First-principles data

free pair of neutral chlorine and osmium atoms, lowest-energy state found, zero impact parameter, as a function of c.m. collision energy / scalar-relativistic Hartree-Fock (remark: not checked against measurements; lacks spin-orbit coupling, which matters here) / minimum approach distance at an energy of 1 eV 1.822 angstrom / minimum approach distance at an energy of 3 eV 1.732 angstrom / minimum approach distance at an energy of 10 eV 1.553 angstrom / minimum approach distance at an energy of 30 eV 1.335 angstrom / minimum approach distance at an energy of 100 eV 1.066 angstrom
an isolated pair of neutral H and Se atoms, lowest electronic state found, head-on collision, by centre-of-mass energy / scalar-relativistic ωB97M-V (remark: not checked against measurements) / minimum approach distance at an energy of 1 eV 1.036 angstrom / minimum approach distance at an energy of 3 eV 0.978 angstrom / minimum approach distance at an energy of 10 eV 0.852 angstrom / minimum approach distance at an energy of 30 eV 0.681 angstrom / minimum approach distance at an energy of 100 eV 0.4622 angstrom / minimum approach distance at an energy of 300 eV 0.2948 angstrom